Calculated properties

Cu7SnS8 [F-43m]; DFT (r2SCAN); least plasma energy over polarisations: 2.94 eV; ratio of the second-greatest to the greatest of the three principal plasma energies: 1; share of sunlight that a flat surface absorbs: 46 %; transmittance of daylight through a film 200 nm thick: 7 %; plasmonic quality −ε1/ε2 at 555 nm: 0.00; reflectance at 555 nm: 6 %
Mg$_3$Cd$_5$SbN [P4mm, tetragonal], wavelength: 800, thickness: 10; DFT (r2SCAN); least plasma energy over polarisations: 0.31 eV; ratio of the second-greatest to the greatest of the three principal plasma energies: 1
Mg$_2$HfZr$_3$N$_6$ [C2/m, monoclinic], wavelength: 555, thickness: 200; DFT-PBEsol; least plasma energy over polarisations: 4.81 eV; ratio of the second-greatest to the greatest of the three principal plasma energies: 0.99; width of the clear window above the lowest plasmon: 0.00 eV; reflectance at 555 nm: 14 %; plasmonic quality −ε1/ε2 at 555 nm: 0.00; lightness L*: 45
MgHf$_6$N$_8$ [Fm$\bar{3}$m, cubic]; DFT (r2SCAN); least plasma energy over polarisations: 5.32 eV; ratio of the second-greatest to the greatest of the three principal plasma energies: 1; share of sunlight that a flat surface absorbs: 48 %; transmittance of daylight through a film 10 nm thick: 90 %; plasmonic quality −ε1/ε2 at 633 nm: 0.00; reflectance at 633 nm: 3 %
Ga$_7$Hf$_8$N$_8$S$_2$Cl$_4$ [P$\bar{3}$, trigonal], wavelength: 633, thickness: 10; r²SCAN+rVV10; least plasma energy over polarisations: 0.05 eV; ratio of the second-greatest to the greatest of the three principal plasma energies: 1; width of the clear window above the lowest plasmon: 0.45 eV; reflectance at 633 nm: 70 %; plasmonic quality −ε1/ε2 at 633 nm: 1.83; lightness L*: 86
Sn2Se3 [P-3m1]; DFT (r2SCAN); least plasma energy over polarisations: 3.11 eV; ratio of the second-greatest to the greatest of the three principal plasma energies: 1; share of sunlight that a flat surface absorbs: 57 %; transmittance of daylight through a film 10 nm thick: 38 %; plasmonic quality −ε1/ε2 at 633 nm: 0.00; reflectance at 633 nm: 36 %
Ba5Bi6O18 [C2/c]; DFT (r2SCAN); least plasma energy over polarisations: 2.53 eV; ratio of the second-greatest to the greatest of the three principal plasma energies: 0.97; share of sunlight that a flat surface absorbs: 56 %; transmittance of daylight through a film 10 nm thick: 87 %; plasmonic quality −ε1/ε2 at 633 nm: 0.00; reflectance at 633 nm: 2 %
cubic perovskite SrNbO$_3$ [Pm$\bar{3}$m, cubic]; DFT (r2SCAN); least plasma energy over polarisations: 4.81 eV; ratio of the second-greatest to the greatest of the three principal plasma energies: 1; share of sunlight that a flat surface absorbs: 34 %; transmittance of daylight through a film 200 nm thick: 29 %; plasmonic quality −ε1/ε2 at 555 nm: 0.13; reflectance at 555 nm: 33 %